Calculated properties

Task: estimate the RPBE at r2SCAN's lattice result for a substitutional Na impurity at the Zn site in wurtzite ZnO (q = -1, C3v).
Answer: mean Na–O distance (defect Na to 4 O neighbours) 2.159 angstrom